{"compound": "germanium", "space_group": "Fd3̄m, cubic", "system": "periodically ordered alloy containing 1 Se_Ge per 16 Ge lattice sites, charge-neutral Ge₁₅Se cell with F4̄3m symmetry", "method": "DFT-PBEsol", "average lattice parameter a referred to the host unit cell [Å]": 5.731}